Calculated properties

AlB4P3As2 (space group R3m), at 6 GPa
functional: vdW-DF2
volume: 14.3 Å3/atom

rhombohedral lanthanum aluminate, +0.75% [1-100]/[11-20] shear strain
functional: PBEsol+D3(BJ)
E_strain: 0.099 meV/atom
shear stress component: 0.580 GPa

NiCo3Fe6 (space group Amm2, #38)
functional: GGA-PBEsol
D(E) averaged from about 0.4 eV below to about 0.4 eV above EF: 1.039 states/eV per atom
spin polarization near the Fermi level: -37.61 %
Voigt–Reuss–Hill shear modulus: 85.29 GPa
VRH Young's modulus: 225.5 GPa
maximum phonon frequency at Γ (simulation cell): 324.4 1/cm
largest local spin magnetic moment μ_spin: 2.602 μB

VZrCrRu (space group P4mm)
functional: MACE-MPA-0 (machine-learned potential)
volume: 14.9 Å3/atom

Al3P2As (space group P6_3mc, #186), constrained to the Ga3P2As lattice
functional: RS-DDH
calculated minimum direct energy gap: 2.923 eV

TiPdSi (space group P-6m2)
functional: vdW-DF3-opt1
enthalpy of formation: -0.75 eV atom⁻¹

CuAu3Cl4 (space group I-42m, #121)
functional: SOGGA11-X
calculated minimum direct energy gap: 2.867 eV

In3GaTe2SeS (space group Cm)
functional: evGW@r²SCAN
calculated bandgap energy: 1.52 eV

YSi2TaO8 (space group I-4m2, #119)
functional: r2SCAN meta-GGA
enthalpy of formation: -3.22 eV atom⁻¹

Nb (niobium) (space group Fddd, #70)
functional: MEAM (force field)
remark: doubtful: it relaxed to a cell whose proportions differ from the given one's by over 8%; without LO-TO splitting
ω_max(Γ): 98 1/cm

AuPSeS (space group P1)
functional: HSE06+D3(BJ)
remark: doubtful: it includes the strain energy of another functional's geometry
mixing enthalpy with respect to Pm AuPS2 and Pm AuPSe2: 1.316 meV/atom

AlP (aluminum phosphide) (space group P4_2/mnm, #136)
functional: r²SCAN+D3(BJ)
static dielectric constant: 9.3
measured: AlP (F-43m): static permittivity = 9.8 (300 K)